Simulation summary

* hydroxylated monoclinic ZrO2(-111), with 4.5 bridging OH per nm², reaction O-H* + Hf(NO3)4 → O-Hf(NO3)3* + HNO3, 1.33 nm² cell, gas at 10 Pa: transition-state theory on r2SCAN+rVV10 (remark: this method missed its lab check on sticking probabilities; a higher saddle may lie on the way; a lower path may exist; includes a rearrangement of the surface; the adsorbed molecule has a nearly broken bond; the saddle may be that of another motion) log10 of the site-normalised net rate (s⁻¹) at 150 °C, parallel reactions not considered -12.1, log10 of the site-normalised net rate (s⁻¹) at 250 °C, parallel reactions not considered -6.2, log10 of the site-normalised net rate (s⁻¹) at 350 °C, parallel reactions not considered -2.2, log10 of the site-normalised net rate (s⁻¹) at 450 °C, parallel reactions not considered 0.7
* amorphous Al2O3 with 7.2 OH per nm², reaction C10H23OSi* + H* → C10H24OSi at a full inhibitor layer of (dimethylamino)dimethyl(octyl)silane (bound by SiMe2(nOct)(NMe2) + H* → SiC10H23* + C2H7N; 2.7 per nm²), 1.11 nm² cell: transition-state theory on ωB97M-V//r2SCAN+rVV10 (remark: r2SCAN+rVV10 missed its lab check on layers' densities and losses; crowded by its periodic images; one patch of a glass that a learned potential made; the loss may only thin the layer; the slab has a lower form) log10 of the site-normalised net rate (s⁻¹) at 150 °C, parallel reactions not considered -3.4, log10 of the site-normalised net rate (s⁻¹) at 250 °C, parallel reactions not considered 1.3, log10 of the site-normalised net rate (s⁻¹) at 350 °C, parallel reactions not considered 4.5, log10 of the site-normalised net rate (s⁻¹) at 450 °C, parallel reactions not considered 6.7
* bare Cu(111), reaction Hf(NMe2)4 → Hf(NMe2)3* + NMe2* (Hf(NMe2)4 = tetrakis(dimethylamido)hafnium) at a full inhibitor layer of pyrrole (bound by pyrrole → C4H4N* + ½ H2; 4.0 per nm²), 1.48 nm² cell, gas at 10 Pa: transition-state theory on r2SCAN+rVV10 (remark: not checked against measurements; the inhibitors move aside, over an unknown barrier; the product can fall back, so it assumes a further step that takes 1 s; with estimated vibrations) log10 of the site-normalised net rate (s⁻¹) at 150 °C, parallel reactions not considered -8.2, log10 of the site-normalised net rate (s⁻¹) at 250 °C, parallel reactions not considered -10.2, log10 of the site-normalised net rate (s⁻¹) at 350 °C, parallel reactions not considered -11.5
* amorphous SiO2 with 4.1 OH per 100 Å² of surface, reaction O-H* + Hf(MeCp)2Me(OMe) → O-Hf(MeCp)2Me* + MeOH (Hf(MeCp)2Me(OMe) = methoxo(methyl)bis(methylcyclopentadienyl)hafnium) at a full inhibitor layer of (dimethylamino)trimethylsilane (bound by SiMe3(NMe2) + H* → SiC3H9* + C2H7N; 2.8 per nm²), 1.45 nm² supercell, gas pressure 10 Pa: transition-state theory on rev-vdW-DF2//r2SCAN+rVV10 (remark: not checked against measurements; a higher saddle may lie on the way; a spectator ligand has slipped on or left its metal; one patch of a glass that a learned potential made; the slab has a lower form; with estimated vibrations) log10 of the site-normalised net rate (s⁻¹) at 150 °C, parallel reactions not considered -37.3, log10 of the site-normalised net rate (s⁻¹) at 250 °C, parallel reactions not considered -31.1, log10 of the site-normalised net rate (s⁻¹) at 350 °C, parallel reactions not considered -26.9
* amorphous RuO2 film on Ru(0001) bearing 3.8 OH/nm² (model of the native oxide on Ru), reaction MoCl5 → MoCl4* + Cl* at a full inhibitor layer of acetic acid (bound by AcOH + OH* → C2H3O2* + H2O; 3.8 per nm²), less one molecule per cell,, 1.57 nm² supercell, gas pressure 10 Pa: transition-state theory on rev-vdW-DF2//r2SCAN+rVV10 (remark: not checked against measurements; its electronic state is in doubt; one patch of a glass that a learned potential made; the product can fall back, so it assumes a further step that takes 1 s; the reference layer relaxed to a lower form; with estimated vibrations) log10 of the site-normalised net rate (s⁻¹) at 250 °C, parallel reactions not considered -0.7, log10 of the site-normalised net rate (s⁻¹) at 400 °C, parallel reactions not considered -3.5, log10 of the site-normalised net rate (s⁻¹) at 550 °C, parallel reactions not considered -5.5
* amorphous HfO2 with 6.7 OH per 100 Å² of surface, reaction O-H* + Hf(NMe2)4 → O-Hf(NMe2)3* + HNMe2 (Hf(NMe2)4 = tetrakis(dimethylamido)hafnium) at a full inhibitor layer of hexanethiol (bound by HexSH + OH* → C6H13S* + H2O; 4.2 per nm²), less one molecule per cell,, 1.19 nm² supercell, gas pressure 10 Pa: transition-state theory on HSE06-D3(BJ)//r2SCAN+rVV10 (remark: not checked against measurements; an unconfirmed saddle; one patch of a glass that a learned potential made; the separated products may be too high; with estimated vibrations) log10 of the site-normalised net rate (s⁻¹) at 150 °C, parallel reactions not considered -13.2, log10 of the site-normalised net rate (s⁻¹) at 250 °C, parallel reactions not considered -12.1, log10 of the site-normalised net rate (s⁻¹) at 350 °C, parallel reactions not considered -11.4
* clean W(110), reaction [C5H7O2]* + Hf(MeCp)2Me(OMe) → Me* + [C5H7O2]Hf(MeCp)2(OMe)* (Hf(MeCp)2Me(OMe) = methoxo(methyl)bis(methylcyclopentadienyl)hafnium) at a full inhibitor layer of acetylacetone (enol) (bound by Hacac → C5H7O2* + ½ H2; 2.7 per nm²), 1.48 nm² supercell, gas pressure 10 Pa: transition-state theory on optB88-vdW//r2SCAN+rVV10 (remark: not checked against measurements; an unconfirmed saddle; with estimated vibrations) log10 of the site-normalised net rate (s⁻¹) at 150 °C, parallel reactions not considered -26.2, log10 of the site-normalised net rate (s⁻¹) at 250 °C, parallel reactions not considered -22.2, log10 of the site-normalised net rate (s⁻¹) at 350 °C, parallel reactions not considered -19.5
* amorphous TiO2 with 4.1 OH per nm², reaction C2H3O2* + H2 → AcOH + H* at a full inhibitor layer of acetic acid (bound by AcOH + OH* → C2H3O2* + H2O; 4.1 per nm²), 1.46 nm² cell, gas at 10 Pa: transition-state theory on rev-vdW-DF2//r2SCAN+rVV10 (remark: r2SCAN+rVV10 missed its lab check on layers' densities and losses; a higher saddle may lie on the way; one patch of a glass that a learned potential made; the loss may only thin the layer) log10 of the site-normalised net rate (s⁻¹) at 150 °C, parallel reactions not considered -18.8, log10 of the site-normalised net rate (s⁻¹) at 250 °C, parallel reactions not considered -13.7, log10 of the site-normalised net rate (s⁻¹) at 350 °C, parallel reactions not considered -10.4, log10 of the site-normalised net rate (s⁻¹) at 450 °C, parallel reactions not considered -8.1
* bare TiN(100), reaction EtOH → C2H5O* + H* (by C-H scission, on the surface's metal atoms; EtOH = ethanol), 1.16 nm² cell, gas at 10 Pa: transition-state theory on optB88-vdW//r2SCAN+rVV10 (remark: r2SCAN+rVV10 missed its lab check on sticking probabilities; assumes that the H is carried off; with estimated vibrations) log10 of the site-normalised net rate (s⁻¹) at 150 °C, parallel reactions not considered -10.0, log10 of the site-normalised net rate (s⁻¹) at 250 °C, parallel reactions not considered -8.0, log10 of the site-normalised net rate (s⁻¹) at 350 °C, parallel reactions not considered -6.7, log10 of the site-normalised net rate (s⁻¹) at 450 °C, parallel reactions not considered -5.7
* (3 NH2 + 1 NH3) per 4 top Al atoms on AlN(0001), reaction N-H* + SiMe2(NMe2)2 → N-SiMe2(NMe2)* + HNMe2 (SiMe2(NMe2)2 = bis(dimethylamino)dimethylsilane), 1.00 nm² supercell, gas pressure 10 Pa: transition-state theory on optB88-vdW//r2SCAN+rVV10 (remark: r2SCAN+rVV10 missed its lab check on sticking probabilities; includes a surface proton's move; the polar slab has an unscreened field) log10 of the site-normalised net rate (s⁻¹) at 150 °C, parallel reactions not considered -26.7, log10 of the site-normalised net rate (s⁻¹) at 250 °C, parallel reactions not considered -22.5, log10 of the site-normalised net rate (s⁻¹) at 350 °C, parallel reactions not considered -19.7, log10 of the site-normalised net rate (s⁻¹) at 450 °C, parallel reactions not considered -17.6
* bare Ru(0001), reaction [C3H7O]* + HfCl4 → Cl* + [C3H7O]HfCl3 at a full inhibitor layer of isopropanol (bound by iPrOH → C3H7O* + ½ H2; 3.8 per nm²), 1.57 nm² cell, gas at 10 Pa: transition-state theory on r2SCAN+rVV10 (remark: not checked against measurements; from a constrained structure, not a true saddle; the separated products may be too high; the top may be a constrained point on the way into the layer; with estimated vibrations) log10 of the site-normalised net rate (s⁻¹) at 150 °C, parallel reactions not considered -2.8, log10 of the site-normalised net rate (s⁻¹) at 250 °C, parallel reactions not considered -2.4, log10 of the site-normalised net rate (s⁻¹) at 350 °C, parallel reactions not considered -2.1
* a-Si2N2O with NH2, OH and NH surface densities of 1.7, 3.4 and 3.4 nm⁻², reaction O-H* + HfCl4 → O-HfCl3* + HCl at a full inhibitor layer of (dimethylamino)trimethylsilane (bound by SiMe3(NMe2) + H* → SiC3H9* + C2H7N; 2.5 per nm²), less one molecule per cell,, 1.18 nm² supercell, gas pressure 10 Pa: transition-state theory on rev-vdW-DF2//r2SCAN+rVV10 (remark: not checked against measurements; its edge-sharing tetrahedra may be unusually reactive; no saddle was found; one patch of a glass that a learned potential made; the products lie above the transition state; the slab has a lower form; with estimated vibrations) log10 of the site-normalised net rate (s⁻¹) at 150 °C, parallel reactions not considered 1.5, log10 of the site-normalised net rate (s⁻¹) at 250 °C, parallel reactions not considered 1.0, log10 of the site-normalised net rate (s⁻¹) at 350 °C, parallel reactions not considered 0.7
* a-Si3N4 with 4.3 NH2/nm² and 4.3 NH/nm², reaction N-H* + SiPh(OMe)3 → N-SiPh(OMe)2* + MeOH (SiPh(OMe)3 = trimethoxy(phenyl)silane), 1.16 nm² supercell, gas pressure 10 Pa: transition-state theory on rev-vdW-DF2//r2SCAN+rVV10 (remark: this method missed its lab check on sticking probabilities; its edge-sharing tetrahedra may be unusually reactive; one patch of a glass that a learned potential made; the adsorbed and transition states count from slightly different forms of the surface; the slab has a lower form) log10 of the site-normalised net rate (s⁻¹) at 150 °C, parallel reactions not considered -8.0, log10 of the site-normalised net rate (s⁻¹) at 250 °C, parallel reactions not considered -7.2, log10 of the site-normalised net rate (s⁻¹) at 350 °C, parallel reactions not considered -6.6, log10 of the site-normalised net rate (s⁻¹) at 450 °C, parallel reactions not considered -6.2
* bare Mo(110), reaction Mo(cht)(CO)3 → Mo(cht)(CO)2* + CO* (Mo(cht)(CO)3 = tricarbonyl(cycloheptatriene)molybdenum) at a full inhibitor layer of bis(dimethylamino)dimethylsilane (bound by SiMe2(NMe2)2 → SiC6H17N2* + ½ H2; 2.0 per nm²), 1.54 nm² cell, gas at 10 Pa: transition-state theory on rev-vdW-DF2//r2SCAN+rVV10 (remark: not checked against measurements; from a constrained structure, not a true saddle; the inhibitors move aside, over an unknown barrier; the rate leaves out the wait in a deeper state, so may be far too fast; the top may be a constrained point on the way into the layer; with estimated vibrations) log10 of the site-normalised net rate (s⁻¹) at 150 °C, parallel reactions not considered -9.7, log10 of the site-normalised net rate (s⁻¹) at 250 °C, parallel reactions not considered -8.6, log10 of the site-normalised net rate (s⁻¹) at 350 °C, parallel reactions not considered -7.7
* bare C54-TiSi2(001), reaction HfCl4 → HfCl3* + Cl* at a full inhibitor layer of ethanol (bound by EtOH → C2H5O* + H*; 5.1 per nm²), less one molecule per cell,, 1.57 nm² cell, gas at 10 Pa: transition-state theory on r2SCAN+rVV10 (remark: not checked against measurements; from a constrained structure, not a true saddle; the inhibitors move aside, over an unknown barrier; the product can fall back, so it assumes a further step that takes 1 s; the slab has a lower form; with estimated vibrations) log10 of the site-normalised net rate (s⁻¹) at 150 °C, parallel reactions not considered -0.3, log10 of the site-normalised net rate (s⁻¹) at 250 °C, parallel reactions not considered -2.9, log10 of the site-normalised net rate (s⁻¹) at 350 °C, parallel reactions not considered -4.6